First-principles data

Rb5AgAs2 (space group R-3m) by PBEsol+D3(BJ) => direction-averaged hole mass m_h (harmonic mean) 0.978 mₑ
C34H16 (space group P21/c), -0.75% biaxial strain in the (001) plane by r²SCAN+rVV10 => direction-averaged hole mass m_h (harmonic mean) 2.372 mₑ, energy relative to the unstrained structure 0.066 meV atom⁻¹, average in-plane normal stress (+ tensile, − compressive) -0.171 GPa
zirconium titanium selenide (Zr3TiSe8) (space group P-43m) by WC (remark: doubtful: the gap is so narrow that the bands may be inverted) => direction-averaged hole mass m_h (harmonic mean) 0.299 mₑ
C2H8Cl2N4Te2Zn (space group P-1) by mBJ (remark: doubtful) => direction-averaged hole mass m_h (harmonic mean) 3.760 mₑ
hafnium niobium oxide (HfNb3O6) (space group R-3) by PBEsol => direction-averaged hole mass m_h (harmonic mean) 2.692 mₑ
Li2MgSnTe4 (space group I-4) by BEEF-vdW => direction-averaged hole mass m_h (harmonic mean) 0.436 mₑ
IKNiO6 (space group P312), +2.4% uniaxial strain along [0001], other dimensions held by LDA (remark: doubtful) => direction-averaged hole mass m_h (harmonic mean) 4.176 mₑ
C6H6N2O2Te (space group P-1) by rVV10 => direction-averaged hole mass m_h (harmonic mean) 2.165 mₑ
barium bismuth tantalum oxide (Ba2BiTaO6) (space group R-3), -2.4% uniaxial strain along [11-20] by r²SCAN (remark: doubtful: the cells may differ in a second way, such as a distortion that only some of them made, so their differences needn't come from the stated change) => direction-averaged hole mass m_h (harmonic mean) 0.416 mₑ
TlIBr6 (space group P-1) by r²SCAN => direction-averaged hole mass m_h (harmonic mean) 1.097 mₑ
barium lanthanum tantalum oxide (Ba2LaTaO6) (space group R-3), -0.5% biaxial strain in the (11-20) plane by r²SCAN (remark: doubtful: the cells may differ in a second way, such as a distortion that only some of them made, so their differences needn't come from the stated change) => direction-averaged hole mass m_h (harmonic mean) 1.650 mₑ, energy relative to the unstrained structure 0.258 meV atom⁻¹, average in-plane normal stress (+ tensile, − compressive) -0.745 GPa
Ge3O8Sn5 (space group P4mm), +0.75% biaxial strain in the (001) plane by r²SCAN+rVV10 => direction-averaged hole mass m_h (harmonic mean) 3.312 mₑ, energy relative to the unstrained structure 1.020 meV atom⁻¹, average in-plane normal stress (+ tensile, − compressive) 1.555 GPa
scandium aluminum oxide (ScAlO3) (space group P21/m) by PBEsol (remark: doubtful) => direction-averaged hole mass m_h (harmonic mean) 2.295 mₑ
indium gallium aluminum antimonide (InGaAlSb3) (space group Cm) by MS-PBEl => direction-averaged hole mass m_h (harmonic mean) 0.080 mₑ
C6H12P2O8 (space group P-1) by r²SCAN+D3(BJ) (remark: doubtful) => direction-averaged hole mass m_h (harmonic mean) 3.598 mₑ
CaZn3O4 (space group Cm) by PBEsol (remark: doubtful) => direction-averaged hole mass m_h (harmonic mean) 0.776 mₑ
GeSe2 (space group I-42d), at 8 GPa by mBJ => direction-averaged hole mass m_h (harmonic mean) 0.373 mₑ
Ca2Cl3Cs2FH2 (space group Cmme) by TM (remark: doubtful) => direction-averaged hole mass m_h (harmonic mean) 3.082 mₑ
C5FeO5 (space group C2/c), at 6 GPa by r²SCAN+D3(BJ) (remark: doubtful) => direction-averaged hole mass m_h (harmonic mean) 5.463 mₑ
Al2INaS3 (space group Cm) by r²SCAN (remark: doubtful) => direction-averaged hole mass m_h (harmonic mean) 0.767 mₑ
strontium tin titanium oxide (SrSnTi2O6) (space group R3), on the lattice of SrSnHf2O6 by PBEsol => direction-averaged hole mass m_h (harmonic mean) 2.086 mₑ, G_Hill 21.66 GPa, VRH-averaged elastic modulus E 52.66 GPa, stiffness matrix element C11 120.7 GPa, stiffness matrix element C12 50.10 GPa
O5Sn2Te (space group P-421c) by PBEsol => direction-averaged hole mass m_h (harmonic mean) 3.238 mₑ, G_Hill 15.85 GPa, VRH-averaged elastic modulus E 38.08 GPa, stiffness matrix element C11 37.55 GPa, stiffness matrix element C12 15.29 GPa
lithium lutetium palladium germanide (LiLuPdGe) (space group F-43m) by PBEsol => direction-averaged hole mass m_h (harmonic mean) 0.223 mₑ, G_Hill 45.33 GPa, VRH-averaged elastic modulus E 118.6 GPa, stiffness matrix element C11 136.0 GPa, stiffness matrix element C12 86.72 GPa
PbSSe3Zn3 (space group Pmm2), +0.5% uniaxial strain along [010] by HSE06 (remark: doubtful) => direction-averaged hole mass m_h (harmonic mean) 0.655 mₑ